We ran r2SCAN for the defects, against the other code's G0W0 band edges on hexagonal BeLiSb (remark: relaxed again to a volume 9% larger than its try's) and found that its p-type limit of EF − EV(G0W0) is -0.73 eV and its E_CBM(G0W0) − EF at the n-type doping limit is 1.10 eV.

When Na4TeO5 [P-1] is calculated with r2SCAN+rVV10 for the defects, against the other code's G0W0 band edges, the p-type limit of EF − EV(G0W0) is 1.64 eV and the E_CBM(G0W0) − EF at the n-type doping limit is -0.11 eV.

We ran r2SCAN for the defects, against the other code's G0W0 band edges on Sr2CdO3 [Immm] and found that its p-type limit of EF − EV(G0W0) is 0.87 eV and its E_CBM(G0W0) − EF at the n-type doping limit is 0.06 eV.

When SiS [Cmc2_1] is calculated with r2SCAN+rVV10 for the defects, against the other code's G0W0 band edges, the p-type limit of EF − EV(G0W0) is -1.01 eV.

When Mg2ZnO3 [Cmc21] is calculated with r2SCAN for the defects, against the other code's G0W0 band edges, the p-type limit of EF − EV(G0W0) is 0.99 eV and the E_CBM(G0W0) − EF at the n-type doping limit is -0.58 eV.

When hexagonal InGaO3 [P63/mmc] is calculated with r2SCAN for the defects, against the other code's G0W0 band edges, the p-type limit of EF − EV(G0W0) is 1.63 eV and the E_CBM(G0W0) − EF at the n-type doping limit is -1.63 eV.

When cubic BaZrO3 [Pm-3m] is calculated with r2SCAN for the defects, against the other code's G0W0 band edges, the p-type limit of EF − EV(G0W0) is 1.17 eV and the E_CBM(G0W0) − EF at the n-type doping limit is -0.50 eV.

We ran r2SCAN for the defects, against the other code's G0W0 band edges on VZn2N3 [Cmc2_1] and found that its p-type limit of EF − EV(G0W0) is 1.17 eV and its E_CBM(G0W0) − EF at the n-type doping limit is -0.51 eV.

We ran r2SCAN for the defects, against the other code's G0W0 band edges on KSbO3 [R-3] and found that its p-type limit of EF − EV(G0W0) is 2.05 eV and its E_CBM(G0W0) − EF at the n-type doping limit is 0.03 eV.

We ran r2SCAN for the defects, against the other code's G0W0 band edges on SrGeO3 [P-1] and found that its p-type limit of EF − EV(G0W0) is 2.06 eV and its E_CBM(G0W0) − EF at the n-type doping limit is 0.86 eV.

When MgO [Fm-3m] is calculated with r2SCAN for the defects, against the other code's G0W0 band edges, the p-type limit of EF − EV(G0W0) is 1.10 eV and the E_CBM(G0W0) − EF at the n-type doping limit is 1.15 eV.

We ran r2SCAN for the defects, against the other code's G0W0 band edges on Ti4SrBa3O12 [I4mm] and found that its p-type limit of EF − EV(G0W0) is 1.01 eV and its E_CBM(G0W0) − EF at the n-type doping limit is -0.83 eV.

We ran r2SCAN+rVV10 for the defects, against the other code's G0W0 band edges on Ruddlesden–Popper Sr3Ti2O7 [I4/mmm] and found that its p-type limit of EF − EV(G0W0) is 1.41 eV and its E_CBM(G0W0) − EF at the n-type doping limit is -1.21 eV.

When columbite-type SnO2 is calculated with r2SCAN for the defects, against the other code's G0W0 band edges, the p-type limit of EF − EV(G0W0) is 1.43 eV and the E_CBM(G0W0) − EF at the n-type doping limit is -2.43 eV.